the study of a defect (r2SCAN, against HSE06's band edges) gives an iron interstitial (Fe_i) in Y2HfO5 in Cmcm, no. 63 a formation energy of the defect with the Fermi level at mid-gap, under growth conditions that favour it of 1.32 eV and a formation energy of the interstitial with the Fermi level at midgap, referenced to the pure element of 1.32 eV.
the study of a defect (r2SCAN+rVV10, against HSE06's band edges) gives a nickel interstitial (Ni_i) in Bi3O2S3 in I4/mmm, no. 139 a formation energy of the defect with the Fermi level at mid-gap, under growth conditions that favour it of 0.63 eV and a formation energy of the interstitial with the Fermi level at midgap, referenced to the pure element of 0.00 eV.
the study of a defect (r2SCAN, against HSE06's band edges, with one trapped carrier's self-interaction removed) predicts that interstitial Mg in GaAl7O12 in R-3 has a formation energy of the defect with the Fermi level at mid-gap, under growth conditions that favour it of 4.20 eV and a formation energy of the interstitial with the Fermi level at midgap, referenced to the pure element of 1.17 eV.
the study of a defect (r2SCAN, against HSE06's band edges) predicts that cobalt replacing indium (Co_In) in cubic In2O3 has a formation energy of the defect with the Fermi level at mid-gap, under growth conditions that favour it of 0.79 eV.